Ba2Pt4CuSb3 in P-4m2, No. 115 was studied in DFT-r2SCAN, where its mean Bader basin volume (Ba) equals 24.7 Å³, its mean Bader basin volume (Pt) equals 25.0 Å³, its mean Bader basin volume (Cu) equals 15.1 Å³ and its mean Bader basin volume (Sb) equals 22.3 Å³.

Within DFT-r2SCAN, LaMgPd4 in F-43m, No. 216 is found to have a unscreened plasma energy of free electrons of 3.82 eV, a lowest plasmon of 9.07 eV, a sunlight absorbed by an opaque piece of 42 %, a daylight through a 10 nm film of 23 % and a mean interband ε2 from 800 to 2500 nm of 37.

Within r²SCAN+rVV10, ordered EuI1.5Br0.5 in P3m1, No. 156 is found to have a mean electron effective mass of 0.72 electron masses.

Mg2ZnO3 in Cc was studied in DFT-r2SCAN, where its field gradient Vzz (Zn) equals 0.33 ×10²¹ V/m², its field gradient's asymmetry (Zn) equals 0.80, its quadrupole coupling size (Zn) equals 0.960 MHz and its highest NQR line (Zn) equals 0.262 MHz.

Within DFT-r2SCAN, Sr5Au4Sn in P4/mmm, No. 123 is found to have an interband ε2 (3 eV) of 6.3 and an interband ε2 (5 eV) of 4.3.

Within r²SCAN shifted to the HSE06 gap, RhF3 in C2/c, No. 15 is found to have a calculated onset above band gap of 0.10 eV, an onset of direct absorption at 10 per μm of 2.54 eV, a direct absorption at 589 nm of 0.00 per μm and an efficiency of an ideal solar cell 0.5 μm thick by direct absorption of 12.6 %.

Within r²SCAN+U, EuNpO3 in Pnma, No. 62 is found to have a magnetisation of 1.49 T.

The 99Ru Mössbauer spectrum of La5Ru2In in I4/mcm was studied in DFT-r2SCAN, where its isomer shift against Ru metal (Ru) equals 0.21 mm/s, its quadrupole coupling (Ru) equals -0.17 mm/s, its field gradient Vzz (Ru) equals -2.18 ×10²¹ V/m² and its field gradient's asymmetry (Ru) equals 0.89.